First-principles data

Q: What does r2SCAN give for Li_i in Ni2Si (Pnma, #62)?
A: The Bader charge on Li is 0.80 e, the atomic magnetic moment of lithium is 0 μ_B, the relaxation volume is 13.5 Å³, the minimum Li-Ni distance is 1.93 Å and the minimum Li-Si distance is 2.39 Å.

Task: estimate the r2SCAN result for Li_i in HfC (Fm-3m, #225).
Answer: Bader charge on Li 0.77 e, atomic magnetic moment of lithium 0 μ_B, relaxation volume 8.0 Å³, minimum Li-C distance 1.99 Å and minimum Li-Hf distance 2.19 Å